First-principles data

[DFT (r2SCAN)] trigonal Zr4TiNbN6 (P3m1, No. 156), neutral point defect V_N (site 5 of 6), 48-atom cell, from the pure elements: formation enthalpy = 2.43 eV
[r2SCAN+rVV10] rhombohedral Cd7STe6 (R3m, No. 160), neutral point defect Te_Cd (site 5 of 7), 42-atom cell, from the pure elements: formation enthalpy = 2.39 eV
[DFT (r2SCAN)] tetragonal Y3VPd12 (P4/mmm, No. 123), neutral point defect Y_Pd (site 2 of 5), 32-atom cell, from the pure elements: formation enthalpy = -0.49 eV
[DFT (r2SCAN)] tetragonal V5Mo4 (I4/mmm, No. 139), neutral point defect Mo_V (next to 4 Mo and 4 V), 27-atom cell, Mo-rich: formation enthalpy = -0.38 eV
[DFT (PBEsol)] monoclinic Pd5AuAl6 (P2/m, No. 10), neutral point defect V_Pd (site 2 of 3), 24-atom cell, from the pure elements: formation enthalpy = 1.82 eV
[PET-OMAD-S (machine-learned potential)] monoclinic ordered Hf0.5Ti0.5SSe (Pm, No. 6), neutral point defect Se_S (next to 2 Hf and 1 Ti), 24-atom cell, from the pure elements (remark: doubtful: it includes the strain energy of another functional's geometry): formation enthalpy = 0.39 eV
[hybrid DFT (HSE06)] orthorhombic ordered Cd0.25Hg0.25Zn0.5Te (Amm2, No. 38), neutral point defect Cu_i, 32-atom cell, from the pure elements (remark: doubtful: it includes the strain energy of another functional's geometry): formation enthalpy = 1.93 eV
[AM05] tetragonal CsNa2SbSe4 (I-42m, No. 121), neutral point defect Sb_Na, 32-atom cell, from the pure elements (remark: doubtful: it includes the strain energy of another functional's geometry): formation enthalpy = 2.96 eV
[DFT (PBEsol)] monoclinic ordered Sn0.25Si0.25Ge0.5 (Cm, No. 8), neutral point defect Sn_Si (site 2 of 4), 32-atom cell, from the pure elements: formation enthalpy = 0.10 eV
[PET-OMAD-S (machine-learned potential)] rhombohedral ordered Ge0.0625Si0.9375 (R3, No. 146), neutral point defect V_Si (site 6 of 7), 32-atom cell, Si-rich: formation enthalpy = 1.47 eV
[HSE06+D3(BJ)] monoclinic ordered In0.5Ga0.5Se0.625Te0.375 (Pm, No. 6), neutral point defect Te_Se (site 2 of 5), 32-atom cell, from the pure elements (remark: doubtful: it includes the strain energy of another functional's geometry): formation enthalpy = 0.42 eV
[AM05] hP16-WB3, neutral point defect N_i, 48-atom cell, B-rich (remark: doubtful: it includes the strain energy of another functional's geometry): formation enthalpy = 3.61 eV